DFT results

RPBE run on O diffusion along the Σ3 (111)[1-10] symmetric tilt grain boundary in fcc Rh (remark: the same calculation in r2SCAN missed its lab check) finished: relative energy of substitutional O, referenced to the most stable O state there = 0.13 eV, energy of O in the interstitial position above its ground-state configuration there = 0.00 eV
r²SCAN run on oxygen volume diffusion in crystalline fcc copper (remark: this method missed its lab check) finished: relative energy of substitutional O, referenced to the most stable O state there = 0.28 eV, energy of O in the interstitial position above its ground-state configuration there = 0.00 eV
GGA-PBEsol run on O diffusion along the coincidence interface of Rh(111) with Al-terminated α-Al2O3(0001), 3:1 coincidence cell, rotation angle 30°, Al2O3 strained by -2.2% and -2.2% (remark: the same calculation in r2SCAN missed its lab check; an idealized interface; the cell's two interfaces act on each other across the thin layer) finished: relative energy of substitutional O, referenced to the most stable O state there = 0.04 eV, energy of O in the interstitial position above its ground-state configuration there = 0.00 eV
RPBE run on O diffusion along the symmetric tilt grain boundary of hcp Ru with boundary plane (10-12) and tilt axis [1-210] (remark: the same calculation in r2SCAN missed its lab check) finished: relative energy of substitutional O, referenced to the most stable O state there = 0.38 eV, energy of O in the interstitial position above its ground-state configuration there = 0.00 eV